With transition-state theory with Eckart tunneling on ωB97M-V//ωB97X-D3(BJ), we obtain for the gas-phase ligand exchange MoF5 + SiH2Cl2 → MoClF4 + SiH2ClF (remark: not checked against measurements) a log10 of the fraction of collisions leading to reaction at 100 °C (high-pressure limit) of -7.7, a log10 of the fraction of collisions leading to reaction at 200 °C (high-pressure limit) of -7.3, a log10 of the fraction of collisions leading to reaction at 300 °C (high-pressure limit) of -7.0 and a log10 of the fraction of collisions leading to reaction at 400 °C (high-pressure limit) of -6.8. Calculations on Cu at an interstitial site (Cu_i) in ZrO2 in P42/nmc with HSE (remark: a lower state may be missing; this method missed its lab check on levels) yield an emission linewidth at 300 K for electron capture by the +2 charge state of 0.79 eV. Calculations on an isolated pair of neutral Cr and Nb atoms (lowest electronic state found, relative to the separate atoms) with scalar-relativistic MP2 (remark: not checked against measurements) yield a potential energy of interaction with the atoms 0.8 Å apart of 290.6 eV, a potential energy of interaction with the atoms 0.9 Å apart of 163.1 eV, a potential energy of interaction with the atoms 1 Å apart of 92.03 eV and a potential energy of interaction with the atoms 1.1 Å apart of 50.46 eV. Calculations on the reaction 8 Al3Sc(s) + Sc(MeCp)3(g) → 6 Al4C3(s) + 9 ScH2(s) + 3/2 H2(g) with optB88-vdW//rev-vdW-DF2 (remark: this method missed its lab check, putting depositions too far uphill) yield a ΔE_elec of reaction of -13.68 eV, a Gibbs free energy of reaction at 200 °C and 1 bar partial pressure of each gas of -14.34 eV, a Gibbs free energy of reaction at 300 °C and 1 bar partial pressure of each gas of -13.97 eV and a Gibbs free energy of reaction at 400 °C and 1 bar partial pressure of each gas of -13.62 eV. With scalar-relativistic CCSD(T), we obtain for a neutral P atom interacting with a neutral Fe atom in vacuum (lowest electronic state found, relative to the separate atoms) (remark: not checked against measurements) a potential energy of interaction with the atoms 1.1 Å apart of 35.29 eV, a potential energy of interaction with the atoms 1.2 Å apart of 22.23 eV, a potential energy of interaction with the atoms 1.4 Å apart of 7.444 eV, a potential energy of interaction with the atoms 1.5 Å apart of 3.925 eV, a potential energy of interaction with the atoms 1.6 Å apart of 1.560 eV and a potential energy of interaction with the atoms 1.8 Å apart of -0.609 eV. Calculations on polar orthorhombic (Pca21) HfO2 with Al on 6.25% of the cation sites and F on 3.12% of the anion sites (stress-free, one quasi-random Hf30Al2O62F2 cell, single domain, axis 1 the long one and 3 along the polarization as counted from fluorite) with r²SCAN (remark: not checked against measurements) yield a d33 piezoelectric coefficient of -1.8 pm/V, a d31 piezoelectric coefficient of -7.0 pm/V, a d32 piezoelectric coefficient of -0.9 pm/V, a d15 piezoelectric coefficient of -9.8 pm/V, a d24 piezoelectric coefficient of 8.3 pm/V and a d33,f (clamped film, along c) of -3.68 pm/V. With RPBE on rescaled r2SCAN geometries, we obtain for F trapped at a vacancy of Nb in NbAl3 in I4/mmm (F next to 2 Al) (remark: not checked against measurements) a binding energy of interstitial fluorine to the vacancy excluding ZPE (positive for attraction) of 2.37 eV and a zero-point-corrected vacancy binding energy E_bind of interstitial F (ZPE from r2SCAN, positive when binding is favorable) of 2.40 eV. With r2SCAN+rVV10, we obtain for the short-circuited Pd/KNbO3/Pd heterostructure (tetragonal P4mm film, all layers (001)-oriented) (17 cation planes thick, ending in KO, fcc Pd strained to fit the film, abrupt single-domain model, planes counted from the interface that the polarization points away from) (remark: not checked against measurements) a N(EF) in cation plane 1 of 0.028 per eV per cation, a N(EF) in cation plane 2 of 0.037 per eV per cation, a N(EF) in cation plane 3 of 0.0012 per eV per cation, a N(EF) in cation plane 4 of 0.0034 per eV per cation, a N(EF) in cation plane 5 of 4.9e-05 per eV per cation and a N(EF) in cation plane 6 of 0.00037 per eV per cation. Calculations on interstitial F in amorphous In-Zn-O with an In/Zn atomic ratio of 1/5 (at a site where it rests at charge -1 as a fluoride ion, with F bonded to Zn at 2.04 Å, Zn at 2.16 Å, Zn at 2.33 Å, Fermi level at the conduction band minimum, against ½F2) with HSE (remark: a learned potential made the glass; not checked against measurements; one site in one model) yield an E^f (q = -1) of -2.95 eV. With harmonic transition-state theory on rev-vdW-DF2, we obtain for the reaction cyclo[C(C)CCHCHCHCH]* → CCHCHCHCHCC* on Ru(10-15) (remark: this method missed its lab check on barriers) a log10(kf/s⁻¹) at 200 °C of 4.8, a log10(kf/s⁻¹) at 300 °C of 6.3, a log10(kf/s⁻¹) at 400 °C of 7.4 and a log10(k_−1/s⁻¹), reverse step, T = 300 °C of 8.4. Calculations on the gas-phase dissociation ZnMeF⁻ → ZnF⁻ + CH3 with ωB97M-V//ωB97X-D3(BJ) (remark: not checked against measurements; the ion is at best metastable; a dipole-bound anion wouldn't show in this basis) yield a ΔE_diss(0 K) of 1.26 eV. Calculations on MoOF4 adsorbed on a full inhibitor layer of bis(dimethylamino)dimethylsilane (bound by SiMe2(NMe2)2 → SiC4H12N* + C2H6N*; 1.1 per nm²) on bare (100) face of TiN (1.78 nm² cell) with transition-state theory on rev-vdW-DF2//r2SCAN+rVV10 (remark: not checked against measurements; its electronic state is in doubt; with estimated vibrations) yield an Arrhenius activation energy for molecular desorption (400 °C) of 4.11 eV, a decadic logarithm of the molecular desorption rate constant in s⁻¹ at 250 °C of -21.3, a decadic logarithm of the molecular desorption rate constant in s⁻¹ at 400 °C of -12.4 and a decadic logarithm of the molecular desorption rate constant in s⁻¹ at 550 °C of -6.8. Calculations on the reaction [C6H5S]* + HfCp(NMe2)3 → NMe2* + [C6H5S]Hf(C5H5)(NMe2)2 (HfCp(NMe2)3 = (cyclopentadienyl)tris(dimethylamido)hafnium) at a full inhibitor layer of benzenethiol (bound by PhSH + NH2* → C6H5S* + NH3; 3.4 per nm²) on amorphous Si3N4 film surface with NH2 and NH site densities of 4.3 and 4.3 nm⁻², respectively (1.16 nm² cell, gas at 10 Pa) with transition-state theory on rev-vdW-DF2//r2SCAN+rVV10 (remark: not checked against measurements; from a constrained structure, not a true saddle; its edge-sharing tetrahedra may be unusually reactive; one patch of a glass that a learned potential made; the slab has a lower form; with estimated vibrations) yield an activation energy of the reaction from the adsorbed state, from the local Arrhenius slope at 250 °C of 5.70 eV, a log10(k/s⁻¹) from the adsorbed state at 250 °C of -43.9 and a lg of the reactive collision probability at the surface at 250 °C of -57.7. Calculations on lone lithium adatom on suspended monolayer graphene with a carbon monovacancy with HSE06+rVV10 on r2SCAN+rVV10 geometries (remark: the same calculation in r2SCAN+rVV10 missed its lab check) yield a binding energy at the most stable site, relative to the free atom (positive = bound) of 2.77 eV, a saddle-point energy for passing through, measured from the free-atom limit of 0.15 eV, a most favourable site energy, adatom on the perfect sheet taken as zero of -1.45 eV and a transition-state energy of through-layer migration, adatom on the pristine layer as reference of 1.47 eV. Calculations on the gas-phase reaction ZrF4 + N2H4 → Zr(NH2NH)F3 + HF with ωB97M-V//ωB97X-D3(BJ) (remark: this method missed its lab check on activation energies; the saddle lies below the separated products) yield an enthalpic barrier at 298 K from infinitely separated reactants along the singlet reaction path of 33.0 kJ/mol. Calculations on O at an interstitial site (O_i) in CuAl2 in I4/mcm (under 1 bar each of H2O and H2, if no compound forms) with PBEsol on rescaled r2SCAN geometries (remark: not checked against measurements; beyond the dilute limit, so only a formal value) yield a log10 of the oxygen solubility (atoms per host atom) at 100 °C of 14.9, a log10 of the oxygen solubility (atoms per host atom) at 400 °C of 7.2 and a log10 of the oxygen solubility (atoms per host atom) at 800 °C of 3.7. With r2SCAN with HSE06 band edges, we obtain for Te on C's site in 3C-SiC in F-43m (with the pure elements as reservoirs) (remark: not converged with the cell's size; an unsure finite-size correction; not checked against measurements) a defect formation energy with EF halfway between the VBM and CBM of 5.93 eV and a defect charge state q (EF at midgap) of 2 e. With r2SCAN+rVV10, we obtain for the band of the C-C stretch of CH bonded to two C and Hf (the higher in wavenumber of 2 such; 2 modes per cell) at the reacting site after the step O-H* + O-Hf(C5H5)(NMe2)2* → (O)2Hf(C5H5)(NMe2)* + HNMe2 (earlier: HfCp(NMe2)3 binds at O-H and loses NMe2 as HNMe2) on amorphous SiO2 with a surface OH density of 4.1 nm⁻² (1.5 nm² cell) (remark: not checked against measurements; one small patch, and a learned potential made the glass; the product may have lower forms) an out-of-plane IR intensity per cell of 0.0 km/mol. With transition-state theory on rev-vdW-DF2//r2SCAN+rVV10, we obtain for the reaction Si-H* + SiH2I2 → Si-I* + SiH3I on Si(100)-(2×1):H with one H per dimer atom (1.18 nm² cell, gas at 10 Pa) (remark: this method missed its lab check on sticking probabilities) a log10 of the net rate per site in s⁻¹ at 150 °C, ignoring competing reactions of -11.7, a log10 of the net rate per site in s⁻¹ at 250 °C, ignoring competing reactions of -9.5, a log10 of the net rate per site in s⁻¹ at 350 °C, ignoring competing reactions of -7.9 and a log10 of the net rate per site in s⁻¹ at 450 °C, ignoring competing reactions of -6.8. With r2SCAN+rVV10, we obtain for isopropoxodimethylaluminium adsorbed on a full inhibitor layer of acetylacetone (enol) (bound by Hacac → C5H7O2* + ½ H2; 2.7 per nm²) on bare (110) face of tungsten (1.48 nm² cell) (remark: not checked against measurements) an energy of molecular adsorption, with negative values meaning bound of -0.60 eV. Calculations on a Ga atom (bonded to 4 O; 3.97 Å from the defect) at an O vacancy holding one H (charge -1; as H on metal; the missing O was bonded to 1 Ga and 3 Zn; nearest metals Ga at 1.7 Å, Zn at 2.0 Å, Zn at 2.7 Å, Zn at 3.1 Å and Zn at 3.2 Å) in amorphous oxide with a metal composition of In:Ga:Zn = 1:3:6 with r²SCAN (remark: not checked against measurements; a learned potential made the glass; it may ionize in a larger cell; metals trap two of the electrons, and in HSE06 such forms are almost never as stable as charge +1; without the cell's charged background, about 0.2 eV higher per unit of positive charge; with the core hole its sign may differ) yield a Ga 1s XPS binding energy shift (initial-state approximation) referenced to the mean of all Ga sites in the defect-free film of -0.38 eV and a Ga 1s binding energy shift without final-state effects, relative to the same atom in the absence of the defect of -0.12 eV. With scalar-relativistic ωB97M-V, we obtain for a neutral C atom interacting with a neutral O atom in vacuum (lowest electronic state found, classical scattering by the repulsive part of the potential, by centre-of-mass energy) (remark: not checked against measurements) a σm at 100 eV of 1.10 Å², a σm at 300 eV of 0.623 Å², a σm at 1000 eV of 0.230 Å² and a σm at 3000 eV of 0.0758 Å². With ωB97X-D3(BJ), we obtain for gaseous GaCl(NEtMe)⁺ (singlet, cation of: chloro(ethylmethylamido)gallium) (remark: the ion is at best metastable) an interatomic distance d(Ga-Cl) of 2.037 angstrom, an interatomic distance d(Ga-N) of 1.750 angstrom and a Cl–Ga–N interatomic angle of 175 degrees. With harmonic transition-state theory on optB88-vdW//rev-vdW-DF2, we obtain for the reaction SiH3SiHSiH3* → SiH3SiH* + SiH3* on Si-terminated TaSi2(10-12) (remark: the same calculation in rev-vdW-DF2 missed its lab check on barriers; the saddle has no imaginary mode on a rigid slab; the saddle is mainly another motion than the bond's breaking; further bonds break past the saddle) a log10 of the reverse rate coefficient in s⁻¹ per surface site at 300 °C, for unit coverages of the reacting species of 5.2.